First-principles data

WOF3 (space group #19), for T = 300 K by r²SCAN+U → a-axis lattice thermal conductivity of a single 100 nm grain 1.5 W m⁻¹ K⁻¹, lattice contribution to the thermal conductivity along b within one grain of size 100 nm 2.3 W m⁻¹ K⁻¹, phonon thermal conductivity in the c direction inside one 100 nm grain 1.9 W m⁻¹ K⁻¹